With HSE06+D3(BJ), we obtain for Pt1 S6 Ti1 Zr1 (P3m1, trigonal) (remark: doubtful: it includes the strain energy of another functional's geometry) a heat of formation of -1.27 eV/atom.

Calculations on Te9 V2 (C2/c, monoclinic) with r2SCAN+D3(BJ) yield a heat of formation of -0.17 eV/atom.

With DFT (LDA), we obtain for Be1 Cd1 Hg1 Te3 (P3m1, trigonal) a heat of formation of -0.22 eV/atom.

With SevenNet-l3i5 (machine-learned potential), we obtain for Ba1 O6 Pt1 Ru1 (P-31c, trigonal) a heat of formation of -1.27 eV/atom.

With PET-OMat-S (machine-learned potential), we obtain for Sr3PtIn3Sn2 (P-62m) a heat of formation of -0.61 eV/atom.

Calculations on Pt5 Re3 (Cmmm, orthorhombic) with hybrid DFT (HSE06) (remark: doubtful: it includes the strain energy of another functional's geometry) yield a heat of formation of 0.03 eV/atom.

With DFT (LDA), we obtain for Al1 Ca5 Cd4 (P4/mmm, tetragonal) (remark: doubtful: it includes the strain energy of another functional's geometry) a heat of formation of -0.33 eV/atom.

With GAM, we obtain for S2 Te4 V3 (P3m1, trigonal) (remark: doubtful: it includes the strain energy of another functional's geometry) a heat of formation of -0.08 eV/atom.